First-principles data

r2SCAN meta-GGA predicts that Sr3Rh4Ga2 (C2/m) has an imaginary part of the dielectric constant due to interband transitions at 3 eV of 10 and an imaginary part of the dielectric constant due to interband transitions at 5 eV of 3.6. r2SCAN meta-GGA gives VW3B4 (Pmm2) an interband ε2 averaged over 800–2500 nm of 37. r2SCAN meta-GGA predicts that tetragonal Se₄Y₅Zn (No. 87) has an Y 4d orbital occupancy per atom of 2.2, an occupied Y 4d band centre relative to EF of -2.92 eV, a Zn 3d orbital occupancy per atom of 9.9, an occupied Zn 3d band centre relative to EF of -7.12 eV, a Se 4p orbital occupancy per atom of 4.6 and an occupied Se 4p band centre relative to EF of -4.82 eV. r2SCAN meta-GGA gives tetragonal Ga₂Y₅Zn (No. 140) an elastic stiffness constant C11 of 98.2 GPa, an elastic stiffness constant C12 of 43.8 GPa, an elastic stiffness constant C13 of 39.6 GPa, an elastic stiffness constant C33 of 86.0 GPa, an elastic stiffness constant C44 of 35.8 GPa and an elastic stiffness constant C66 of 48.7 GPa.